DFT results

crystal	symmetry	system	functional	remark	result
C	Fd-3m	Al on C's site next to interstitial H, in its lowest form at each charge	HSE06	the pair may not be bound	ε(-1/-2) − E$_{VBM}$ at ΔV/V = -1.5% (hydrostatic) 4.971 eV; ε(-1/-2) − E$_{VBM}$ at ΔV/V = +1.5% (hydrostatic) 4.909 eV; thermodynamic transition level -1/-2 above the valence band edge for -2% biaxial strain on (001), in the most stable defect orientation 4.780 eV; thermodynamic transition level -1/-2 above the valence band edge for +2% biaxial strain on (001), in the most stable defect orientation 4.567 eV; Fermi level above E$_{V}$ at which the stable charge state changes between -1 and -2, for the lowest-energy defect orientation at -1% strain under uniaxial stress along [110] 4.881 eV; Fermi level above E$_{V}$ at which the stable charge state changes between -1 and -2, for the lowest-energy defect orientation at +1% strain under uniaxial stress along [110] 4.819 eV
SiHOH* fragmentation step giving OH* + SiH* on an Mo(321) slab	-	-	RPBE//rev-vdW-DF2	further bonds break past the saddle	activation barrier relative to the adsorbed reactant 0.32 eV